First-principles data

formula; space group; system; functional; remark; result
orthorhombic Te2SO7; Pmn21; window: 120 400; r2SCAN+D4; -; "frequency of the most intense Raman mode in the 120–400 cm⁻¹ range 156 cm⁻¹; Raman efficiency of the most intense line between 120 and 400 cm⁻¹ 156.5 10⁻⁹ per cm and steradian; total Raman scattering efficiency in the 120–400 cm⁻¹ range (excluding LO modes) 644.9 10⁻⁹ per cm and steradian; integrated intensity of the strongest Raman peak between 120 and 400 cm⁻¹ relative to the whole spectrum 7 %; frequency of the highest optical mode at q = 0 neglecting LO–TO splitting 1181 cm⁻¹"
orthorhombic MgNb2O4; Pnnm; temperature: 300; DFT (r2SCAN); -; "lattice thermal conductivity along the most conductive direction at 300 K (BTE, r2SCAN) 45.48 W/m-K; average LTC at 300 K excluding isotope scattering, from r2SCAN Boltzmann transport calculations 30.19 W/m-K; 4-phonon to total scattering rate ratio for heat-carrying modes (phonon BTE, r2SCAN, 300 K) 3.1 %; phonon mean free path at 50% cumulative lattice thermal conductivity at 300 K (BTE, r2SCAN) 40.8 nm; lattice thermal conductivity along the a axis at 300 K from the Boltzmann transport equation with r2SCAN 33.23 W/m-K; κL along b at 300 K (r2SCAN, phonon BTE) 10.26 W/m-K"
PdPt2Te3; P63/mmc; (11-20) surface; r2SCAN+rVV10; -; surface energy per unit area 0.71 J/m^2
hexagonal InGa2N3; P61; -; DFT (r2SCAN); -; computed E_gap 1.35 eV
tetragonal Sr4Sb2Se; I-42d; (112) facet; r2SCAN+rVV10; may be polar; surface energy per unit area 0.69 J/m^2
BeAlAsPo; R3m; -; r2SCAN+rVV10; -; V/N 23.8 Å³/atom
orthorhombic LiAgSc2S4; Imma; -; r2SCAN+rVV10; -; magnetic moment 0.00 μB/atom
hexagonal Ti5RhSb3; P63/mcm; (11-20) facet; DFT (PBEsol); -; E_vac − EF 3.78 eV
Li3Ti4O8; P-4m2; -; DFT (PBEsol); the magnetic order is undecided; magnetic moment 0.03 μB/atom
monoclinic Ag2Ga2TeS3; C2; -; Boltzmann equation in r2SCAN; -; "mean κ_lat at T = 300 K obtained by solving the phonon Boltzmann equation with r2SCAN force constants 0.64 W/m-K; lattice contribution to the thermal conductivity along the least conducting axis at 300 K, calculated by solving the BTE with the r²SCAN functional 0.57 W/m-K; κL,max/κL,min at 300 K (r2SCAN, BTE) 1.28; mean relative phonon linewidth at 300 K (BTE, r2SCAN) 4.38 %; relative coherence contribution to the lattice thermal conductivity at 300 K (BTE, r2SCAN) 18.84 %"
rhombohedral Hf14Zr2C9; R-3m; -; DFT (r2SCAN); -; "density ρ 11.64 g/cm3; energy relative to competing phases 19 meV/atom; E_coh per atom 7.63 eV per atom; electronic DOS g(EF) 0.32 per eV per atom"
In7B6Se6; R-3; (10-11) surface; DFT (r2SCAN); -; VBM depth below vacuum 4.08 eV
CoSc6N4; I4/mmm; (110) surface; DFT (r2SCAN); -; E_vac − EF 3.07 eV
monoclinic K2Sn2O3; C2/m; -; r2SCAN+rVV10; -; "elastic shear modulus 21 GPa; Young's modulus E 52 GPa"
orthorhombic La2Ac4O6Te3; Fmmm; (001) facet; r2SCAN+rVV10; may be polar; surface energy per unit area 1.71 J/m^2
DyCdGa; P63mc; -; DFT (r2SCAN); -; electron-phonon resistivity at 300 K 22.5 uOhm cm